{"formula": "interstitial F atom at the TiN(111)/Al3Sc(111) coincidence interface with Ti termination on the TiN side", "case": "one solute atom per 0.87 nm², with TiN strained -3.4% and -3.4% to fit a 1:4 surface-cell match at 0° rotation", "xc": "r2SCAN", "remark": "not checked against measurements; an idealized interface, with no sites tried inside the TiN; the conductor would break within itself first", "free-surface segregation energy from an interstitial site in bulk Al3Sc (negative if bound), solute on the Al3Sc fracture surface [eV]": -2.56}
{"formula": "F interstitial at the coincidence-site-lattice interface between Al3Sc(111) and Ta-terminated TaN(0001) with the WC structure", "case": "one solute atom per 0.87 nm², with TaN strained -1.6% and -1.6% to fit a 1:4 surface-cell match at 0° rotation", "xc": "r2SCAN", "remark": "not checked against measurements; an idealized interface, with no sites tried inside the TaN; the host has moments that may be an artifact; the conductor would break within itself first", "free-surface segregation energy from an interstitial site in bulk Al3Sc (negative if bound), solute on the Al3Sc fracture surface [eV]": -2.56}
{"formula": "B interstitial at the coincidence-lattice interface between Al3Sc(111) and Ru(0001)", "case": "one solute per 0.87 nm² of interface, lattice-matched at 3:13 surface cells with a 16.1° twist, mismatch strain of 2.7% and 2.7% taken up by Ru", "xc": "r2SCAN", "remark": "not checked against measurements; an idealized interface, with no sites tried inside the Ru; the conductor would break within itself first", "free-surface segregation energy from an interstitial site in bulk Al3Sc (negative if bound) (solute on the Ru fracture surface) [eV]": -1.97}
{"formula": "O interstitial at the coincidence-lattice interface between Al3Sc(111) and Ti(0001)", "case": "one solute per 0.87 nm² of interface, lattice-matched at 1:4 surface cells with a 0° twist, mismatch strain of -1.6% and -1.6% taken up by Ti", "xc": "r2SCAN", "remark": "not checked against measurements; an idealized interface, with no sites tried inside the Ti; the conductor would break within itself first", "free-surface segregation energy from an interstitial site in bulk Al3Sc (negative if bound), solute on the Al3Sc fracture surface [eV]": -1.66}